Formula  Space group  System  Theory  Result  measured
BaSrTi₂O₆  Cm  -  HSEsol  theoretical Eg 3.32 eV  Ba0.5Sr0.5TiO3 (alloy, Pm-3m): optical gap 3.96 eV (film)
CsKF₂  P4/mmm  (110) slab, 11.7 Å film  DFT (PBE)  surface energy per unit area 0.08 J m⁻²  -